* BaGaAsO in P63mc: r2SCAN (remark: signs depend on the cell's orientation) SHG tensor component d31 -1.51 pm/V, SHG tensor component d33 -1.26 pm/V
* K4CdBr6 in R-3c, #167, free holes: r2SCAN with spin–orbit coupling (remark: The holes are so heavy that they may hop rather than move in bands, which the calculation assumes) S (300 K, doping 1e+18 cm⁻³) 736 μV/K, S (300 K, doping 1e+19 cm⁻³) 538 μV/K, S (300 K, doping 1e+20 cm⁻³) 340 μV/K, S (300 K, doping 1e+21 cm⁻³) 149 μV/K
* Zn3Te2Se in Cc, #9, calculated at 300 K: r2SCAN+rVV10 3rd-order/2nd-order force ratio in percent for thermal displacements with classical statistics 22, percentage contribution of four-phonon processes to the scattering of heat-carrying phonons 15, percentage of lattice thermal conductivity from wave-like tunnelling 2
* AgPdP2O7 in C2: r2SCAN (remark: has imaginary modes; without LO-TO splitting) highest phonon wavenumber at q = 0 (without LO–TO splitting) 1112 cm⁻¹
* Y3AuO6 in P-1, #2: r2SCAN electronic dielectric constant 4.62, vibrational part of the static dielectric constant 10.0, real part of the refractive index 2.15, optical anisotropy Δn 0.313, sub-bandgap reflectance 0.133, electronic polarisability 17.7 Å³ per formula unit
* wurtzite-stannite Cu2CdGeS4 in Pmn21: r2SCAN (remark: signs depend on the cell's orientation) r33^el -2.06 pm/V, r23^el 1.03 pm/V, r42^el 1.02 pm/V, r51^el 0.29 pm/V, r13^el 0.32 pm/V
* YSb3S6 in P21/m: r2SCAN with spin–orbit coupling (remark: The undoped crystal's own electrons and holes change the coefficient by 10 μV/K or more up to 10¹⁸ per cm³ at 900 K, and the second set's often at heavier doping and lower temperature too. Those values hang on the gap, and on giving electrons and holes the same relaxation time. r2SCAN usually makes a gap too narrow. HSE06 gives these bands a gap of 1.49 eV) intrinsic electrical conductivity divided by the relaxation time at 600 K 0.00020 ×10¹⁸ per Ω m s, intrinsic electrical conductivity divided by the relaxation time at 900 K 0.0098 ×10¹⁸ per Ω m s
* Mn4SiO7 in P63, at 300 K: r2SCAN+U κ-weighted median phonon group velocity for transport along the least conductive direction 2.4 km/s, median relaxation time τ of the heat carriers in the most thermally resistive direction 11 ps